Within binary-encounter-Bethe (BEB) theory on Hartree-Fock orbitals with an ωB97M-V threshold, gaseous Si(O)MeCl (name: chloro(methyl)oxosilicon) (remark: not checked against measurements) is found to have a total electron-impact ionization cross section at 100 eV of 9.51 Å², a total electron-impact ionization cross section at 200 eV of 7.63 Å², a total electron-impact ionization cross section at 500 eV of 4.50 Å² and a total electron-impact ionization cross section at 1000 eV of 2.73 Å².

Within r2SCAN+rVV10, wurtzite AlN with 16.7% Mg and 16.7% Ti on the cation sublattice ((0001) film, equibiaxial strain +3%, one SQS realization, cell contents Al32Mg8Ti8N48) (remark: not checked against measurements) is found to have a static permittivity perpendicular to c (at fixed strain) of 9.88 and a static permittivity along c (at fixed strain) of 13.75.

Within rev-vdW-DF2, substitutional As on one Si site 6.1 Å below the Si-terminated CoSi2(111) surface is found to have a height of As above the clean surface's top atoms of -6.07 Å, a displacement of As from the lattice site of 0.03 Å, a distance from As to the nearest Co of 2.32 Å, a distance from As to the nearest Si of 2.73 Å, a Bader charge of As of -0.12 e and a largest displacement of a host atom of 0.07 Å.

Within HSE06 on r2SCAN geometries, a Ga atom (neighbours O at 1.82, 1.85, 1.86 and 1.88 Å; nearest metal Ga at 2.85 Å; 4.36 Å from the defect) at an O vacancy (charge +1; the missing O was bonded to 1 In, 1 Ga and 1 Zn; nearest metals Ga at 1.8 Å, In at 2.1 Å, Zn at 2.7 Å, Zn at 3.0 Å and Ga at 3.4 Å) in amorphous form of InGaZnO4 (remark: a learned potential made the glass; this form is never the stable one in HSE06) is found to have a net s spin on the atom (in its PAW sphere) of 0.004 electrons, a net p spin on the atom (in its PAW sphere) of 0.004 electrons and a net d spin on the atom (in its PAW sphere) of 0.002 electrons.

Within r2SCAN on HSE06 geometries, N on C's site next to interstitial N in 4H-SiC (P63mc) (4H polytype, charge +1, spin 1/2, on the quasi-cubic site of C, about Cs symmetry, nucleus: Si with 1 N at 1.72 Å and 3 C at 1.84 to 1.90 Å, 2.51 Å from the atom with the most spin) (remark: the isotropic part lacks core polarization) is found to have an isotropic ²⁹Si hyperfine coupling a of -74.4 MHz and an axial ²⁹Si hyperfine coupling b (A∥ = a + 2b) of -4.53 MHz.

Within HSE, the Be_Y defect in cubic Y2O3 (at the 8a Wyckoff position, CN = 6 (O), d_avg = 2.28 Å, Δμ_i = 0 for all exchanged species, referenced to the pure elements) (remark: a hybrid suits this metal reservoir poorly; not checked against measurements) is found to have a formation energy with Fermi level in mid gap of 5.40 eV, a most stable charge with Fermi level in mid gap of -1 e and a formation energy with Fermi level at valence band top (charge -1) of 8.22 eV.

Within optB88-vdW//PBE0-D3(BJ), the gas-phase reaction Al(CH3CH(CH2)CH3)Cl2 → AlCl2 + CH3CH(CH2)CH3 (remark: not checked against measurements) is found to have a reaction enthalpy at 298 K of 309.5 kJ/mol.

O occupying an interstitial site at an asymmetric Σ = 75 grain boundary (52.2°, boundary planes (3 -4 0) and (2 -11 10)) in CsCl-type RuAl (site at rank 41 of 127 in descending stability according to a machine-learned interatomic potential, solute atoms per area 0.75 nm⁻²) was studied in r²SCAN, where its shortest O-Al distance equals 1.85 Å, its Bader charge of the O solute equals -1.48 e and its Voronoi volume of the O solute equals 9.2 Å³.

Within harmonic transition-state theory on r2SCAN+rVV10//rev-vdW-DF2, dissociation of adsorbed SiHBr3 into SiBr3* and H* on Si-terminated NbSi2(10-12) (remark: the same calculation in rev-vdW-DF2 missed its lab check on barriers; no saddle was found on the path) is found to have a log10 of the forward rate constant in s⁻¹ (200 °C) of 13.0, a log10 of the forward rate constant in s⁻¹ (300 °C) of 13.1, a log10 of the forward rate constant in s⁻¹ (400 °C) of 13.1, a log10 of the backward rate constant in s⁻¹ (300 °C, per site at unit coverages) of 3.2 and a log10 of the reaction probability per collision from the gas (300 °C) of -0.2.

Within HSE06 (relaxed in HSE06), O-site N in amorphous In-Ga mixed oxide ([In]:[Ga] = 1:5) (O site, first coordination shell in the undefected structure: 3 Ga at 1.84, 1.90, 1.98 Å) (remark: a learned potential made the glass; not checked against measurements, and a related check on crystals missed; the RPA puts such levels lower in energy; one site in one model; includes a lasting rearrangement of the glass) is found to have a transition level below conduction band (+1/-1) of 1.04 eV.

thermal ALD of Mo on Mo(110) from Mo(PhMe)2, then NH3 (doses: 10 Pa for 2 s then 100 Pa for 10 s, with 5 s purges) was studied in a mean-field microkinetic model on rev-vdW-DF2 (worse than guessing on published processes) (remark: this model missed its lab check; the model has no sink for the precursor's carbon, so any that stays limits growth; no growth of Mo, with solid MoN favoured; that may be false, as this functional puts deposition too far uphill; the lack of growth may be false, as a ligand can't leave in the model), where its net Mo growth per cycle (100 °C) equals 0.00 atoms/nm².

Within LDA, wurtzite GaN with Sc on 25% of the cation sites ((0001) film at +3% biaxial strain, one quasi-random Ga36Sc12N48 cell, uniform polarization reversal through the layered hexagonal structure) is found to have a spontaneous polarization (half the charge switched along c) of 108.0 μC/cm².

An O atom (bonded to 2 In and 1 Zn; 3.83 Å from the defect) at interstitial H (charge -1; as H on metal; nearest metals Zn at 1.7 Å, In at 2.0 Å, In at 2.6 Å, Zn at 3.0 Å and Ga at 3.1 Å) in In-Ga-Zn oxide (amorphous, 5:1:6 metal atomic ratio) was studied in LAK on r2SCAN geometries (remark: such values missed their lab check; a learned potential made the glass; usually not the lowest form at this charge), where its quadrupole coupling C_Q of ¹⁷O equals 5.30 MHz.

Within PBEsol on r2SCAN+rVV10 geometries, a free-standing (111) slab of monoclinic (P21/c) ZrO2 with 5 cation layers (clean film held at +1.5% biaxial lattice strain) (remark: not checked against measurements) is found to have a surface energy (mean of both faces, relative to the equally strained crystal) of 1.33 J/m², an energy relative to the bulk monoclinic (P21/c) phase without strain of 439.7 meV per cation, an energy of the equally strained crystal that it was cut from relative to the bulk monoclinic (P21/c) phase without strain of 16.3 meV per cation and a magnitude of the difference between its faces' vacuum levels of 0.00 eV.

Within LAK on r2SCAN geometries, an O atom (bonded to 3 Ga at 1.82 to 1.93 Å) in amorphous form of Ga2O3 (no defects, quench #4) (remark: such values missed their lab check; a learned potential made the glass) is found to have a quadrupole coupling C_Q of ¹⁷O of 3.52 MHz.

the gas-phase dissociative electron attachment e⁻ + Sb(OH)3 → Sb(OH)2⁻ + OH was studied in ωB97M-V//ωB97X-D3(BJ) (remark: not checked against measurements), where its thermochemical threshold energy at 0 K equals 2.76 eV.

Within r2SCAN on HSE06 geometries, C on O's site next to P on Si's site in alpha-quartz SiO2 (P3221) (charge 0, spin 1/2, about C1 symmetry, nucleus: O with 2 Si at 1.60 to 1.62 Å, 2.77 Å from the atom with the most spin) is found to have a quadrupole coupling eQVzz/h of ¹⁷O of -5.04 MHz and a net spin on the atom (in its Voronoi cell) of 0.004 electrons.

Within PBEsol ΔSCF on r2SCAN+rVV10 geometries, a C atom (bonded to 3 H and C; one of 4 alike) of gaseous (diisopropylamino)silane (SiH3(NiPr2)) (isolated, in vacuum) is found to have a core-level C 1s binding energy (from the vacuum level, calibrated to one measured line) of 290.35 eV and a core-level C 1s binding-energy shift (relative to C bonded to 4 H in gaseous CH4) of -0.49 eV.

Within CCSD(T)//ωB97X-D3(BJ), the reaction of NbCl5 with N2H4 to form Nb(NH2NH)Cl4 and HCl in the gas phase (remark: the same calculation in ωB97M-V missed its lab check on activation energies; its basis overbinds saddles with such heavy atoms, so the barrier is probably too low) is found to have a transition-state enthalpy at 298 K (relative to the separated reactants, singlet path, step 1 of 2) of -17.6 kJ/mol.

the Σ5 (210)[001] symmetric tilt grain boundary in fcc Ir (pulled along its normal at 0 K with the lateral lattice held, 30-site bicrystal 3.9 Å across at its narrowest with boundaries 13 Å apart, 450 eV cutoff) was studied in RPBE (remark: not checked against measurements; a rearranged structure's, as it gave way in part first, so it may depend much on the loading steps; usually a few % past an instability), where its ideal tensile strength (the highest normal stress) equals 27.2 GPa.

the gas-phase dissociative ionization e⁻ + SiFCl2 → SiFCl⁺ + Cl + 2 e⁻ was studied in ωB97M-V//ωB97X-D3(BJ) (remark: not checked against measurements), where its thermochemical threshold energy at 0 K equals 12.73 eV.

the gas-phase ion-pair formation e⁻ + Ti(C5Me5)(OMe) → Ti(C5Me5)⁺ + OCH3⁻ + e⁻ was studied in r2SCAN-D4//ωB97X-D3(BJ) (remark: not checked against measurements), where its thermochemical threshold energy at 0 K equals 8.60 eV.

an unsupported 6-cation-layer (001) slab cleaved from ferroelectric o-HfO2 (Pca21) (polar axis c, 1×2 cell, with 2 × (OH⁻ added on the positive face and H⁺ added on the negative face), doped with 1 Y for Hf and 1 interstitial H per 52 Å² cell, dopants in the outermost cation layer at the polarization's positive face) was studied in r2SCAN+rVV10 (remark: not checked against measurements; sensitive to the arrangement of H), where its change on doping in the vacuum-level step (polarization's positive face minus polarization's negative face) equals -0.56 eV.

gaseous MoO2Cl(NHMe2) (name: chloro(dimethylamine)dioxomolybdenum) was studied in ωB97M-V//ωB97X-D3(BJ) (remark: not checked against measurements), where its adiabatic ionization energy equals 7.31 eV.

Within B2GP-PLYP-D3(BJ)//ωB97X-D3(BJ), the gas-phase dissociative ionization e⁻ + SbH2Ph → SbH2 + Ph⁺ + 2 e⁻ (remark: not checked against measurements) is found to have a thermochemical threshold energy at 0 K of 11.03 eV.

Within HSE, HfO2 (polar orthorhombic Pca2₁) doped with Sr on 6.25% of the cation sublattice and charge-balanced by vacancies on 3.12% of O sites (fully relaxed Hf30Sr2O62 supercell, one special quasi-random structure) (remark: not checked against measurements) is found to have a mean optical permittivity of 4.31.

Within ωB97M-V/C-PCM//B3LYP-D4, the aqueous oxidation of the Si-Si bond of SiH2(SiH3)-SiH3 (a cluster model of silicon) by H2O2 with HF (3 further explicit waters, etchant at 1 mol/L, its parts already together, one-step oxidation) (remark: this method missed its lab check) is found to have a Gibbs energy barrier at 25 °C (largest rise from the reactants or any minimum reached first) of 136.3 kJ/mol and a log10 of the Eyring rate per bond in s⁻¹ (25 °C, 1 mol/L of preassociated etchant) of -11.1.

Within HSE06 + Boltzmann transport with a constant mean free path, LuRh3B2 (P6/mmm) (r²SCAN geometry) (remark: the same calculation in r2SCAN missed its lab check; may not be converged; so anisotropic that a polycrystal's value can lie far from the mean) is found to have an ordinary weak-field Hall coefficient at 295 K (negative if electron-like) (field along a) of 2.89 ×10⁻¹⁰ m³/C, an ordinary weak-field Hall coefficient at 295 K (negative if electron-like) (field along c) of 8.46 ×10⁻¹⁰ m³/C and an ordinary weak-field Hall coefficient at 295 K (negative if electron-like) (averaged over directions) of 4.75 ×10⁻¹⁰ m³/C.

Within r²SCAN, H at the coincidence interface of Ir(111) with N-terminated WC-type TaN(0001) (substituting for Ir on the interface plane, one solute atom per 1.02 nm², matched at 16:13 surface cells, rotated by 13.9°, TaN strained by 2.7% and 2.7%) (remark: not checked against measurements; an idealized interface, with no sites tried inside the TaN; the solute relaxes over 1 Å off that site) is found to have a segregation energy from an interstitial site in bulk Ir (negative if bound) of -0.88 eV.

Within ωB97X-D3(BJ), gaseous V(SiH3)(OH)Cl3 (remark: a species has a lower, rearranged form) is found to have a dipole moment of 2.41 D.

polar orthorhombic (Pca21) HfO2 with Ce on 6.25% of the cation sites ((111) film at +2% biaxial strain, one quasi-random Hf30Ce2O64 cell) was studied in r2SCAN+rVV10, where its effective coordination number of Ce equals 6.6, its mean bond length of Ce equals 2.271 Å, its effective coordination number of Hf equals 6.7, its mean bond length of Hf equals 2.144 Å, its effective coordination number of O equals 3.4 and its mean bond length of O equals 2.149 Å.

the cleavage of the Ge–Si bond by HF in water for the Ge(GeH3)2(OH)-SiH3 cluster model of SiGe (3 additional explicit water molecules, 1 M etchant, direct pathway without adduct formation) was studied in LC-ωPBE-D3(BJ)/SMD//B3LYP-D4 (remark: this method missed its lab check), where its Gibbs energy of the reactant complex relative to the separated reactants (25 °C) equals 16.3 kJ/mol, its Gibbs energy of the transition state relative to the separated reactants (Ge-F forms, Ge-Si breaks and 2 H transfers, 25 °C) equals 163.9 kJ/mol and its Gibbs energy of the product complex relative to the separated reactants (25 °C) equals -4.2 kJ/mol.